HgZn2S2Se(11-20) (#156), thickness t = 4.0 Å / SCAN+rVV10 / conduction band minimum below the vacuum level 3.82 eV
K2MnCl4Br2 (I4/mmm), (101) surface, 17.0 Å film / HSE06 / conduction band minimum below the vacuum level 5.73 eV
Na3LaCl6(11-20) (#148), thickness t = 3.5 Å / PBEsol+D3(BJ) / conduction band minimum below the vacuum level 2.34 eV
In2ZrTe3(010) (#12), thickness t = 6.4 Å / HSE06 / conduction band minimum below the vacuum level 4.18 eV
HgSbP(11-20) (#156), thickness t = 9.6 Å / PBEsol / conduction band minimum below the vacuum level 4.23 eV
CsHgInCl6 (P312), (11-20) surface, 6.8 Å film / HISS / conduction band minimum below the vacuum level 3.54 eV
KAuSe(010) (#63), thickness t = 8.1 Å / HSE06 / conduction band minimum below the vacuum level 2.17 eV
KYO2 (P63/mmc), (11-20) surface, 3.4 Å film / LDA / conduction band minimum below the vacuum level 1.72 eV
AlP (P42/mnm), (001) surface, 11.7 Å film / r2SCAN / conduction band minimum below the vacuum level 3.66 eV
SnGeBi4Te8, 2D form / HSE06 / conduction band minimum below the vacuum level 4.20 eV
InGaTe2(101) (#140), thickness t = 5.2 Å / r2SCAN / conduction band minimum below the vacuum level 4.20 eV
MgPb3S2Se2(11-20) (#160), thickness t = 6.2 Å / HISS+SOC / conduction band minimum below the vacuum level 4.18 eV
Ca4N2BrI(11-20) (#166), thickness t = 5.6 Å / PBEsol / conduction band minimum below the vacuum level 2.44 eV
KCaSbI6(11-20) (#149), thickness t = 7.8 Å / HSE06 / conduction band minimum below the vacuum level 3.67 eV
Bi3SbS6(110) (#36), thickness t = 8.5 Å / WC / conduction band minimum below the vacuum level 3.80 eV
Ga4TeS3 (#8), 2D form, 2 ML / SCAN (remark: doubtful) / conduction band minimum below the vacuum level 3.58 eV
In3Ga2As2Sb3(11-20) (#160), thickness t = 4.4 Å / HISS / conduction band minimum below the vacuum level 3.55 eV
RbBr2Cl (Cm), (010) surface, 5.1 Å film / LDA / conduction band minimum below the vacuum level 4.43 eV
calcium metaniobate (CaNb2O6) (#12), (010) facet, thickness t = 7.6 Å / SG4 / conduction band minimum below the vacuum level 2.69 eV
SrMg2Bi2(110) (#12), thickness t = 9.0 Å / HISS / conduction band minimum below the vacuum level 3.42 eV
Cs2Cu2SSe (Amm2), (010) surface, 8.0 Å film / r2SCAN / conduction band minimum below the vacuum level 2.15 eV
potassium tetrachloroferrate(III) (KFeCl4) (#14), (001) facet, thickness t = 4.9 Å / LDA / conduction band minimum below the vacuum level 5.70 eV
UAg2Tl2Se4 (C2/m), (010) surface, 6.3 Å film / r2SCAN (remark: doubtful) / conduction band minimum below the vacuum level 4.49 eV
MgCd2Hg2S5 (Imm2), (100) surface, 6.2 Å film / HSE06 / conduction band minimum below the vacuum level 4.04 eV
In3SeF7, Cl(F) (site 1 of 3) in a sheet, on 1 of 21 sublattice sites / PBEsol (remark: doubtful) / conduction band minimum below the vacuum level 4.41 eV
CdHg2STe2(100) (#44), thickness t = 11.2 Å / rev-vdW-DF2 / conduction band minimum below the vacuum level 4.70 eV
Sr2Zn2GeSn(11-20) (#187), thickness t = 4.5 Å / PBEsol / conduction band minimum below the vacuum level 2.96 eV
CaCdI4 (#12), 2D form, 2 ML / HSE06+D3 / conduction band minimum below the vacuum level 3.74 eV
MgCdTe2(100) (#31), thickness t = 11.4 Å / HSE06 / conduction band minimum below the vacuum level 3.30 eV
Ca2AlGeAs (P21/m), (010) surface, 8.5 Å film / HSEsol / conduction band minimum below the vacuum level 3.00 eV
Rb2KRhCl6 (P-3m1), (11-20) surface, 10.5 Å film / PBEsol / conduction band minimum below the vacuum level 4.07 eV
GeO, sheet / HSE06 / conduction band minimum below the vacuum level 2.57 eV